First-principles data

| Crystal | System | Method | Remark | Quadrupole interaction constant C_Q of the ⁷¹Ga nucleus [MHz] |
|---|---|---|---|---|
| a-InGaZnO4 (low density, 4.75 g/cc) | Ga atom (bonded to 4 O at 1.81 to 1.88 Å), quenched, defect-free, sample ID 5 | r2SCAN with semicore states | such values missed their lab check; a learned potential made the glass | 18.5 |